First-principles data

| crystal | symmetry | system | method | remark | work function φ [eV] |
|---|---|---|---|---|---|
| VSSe | P63mc | sheet, 3 layers | PW91 | doubtful | 5.5 |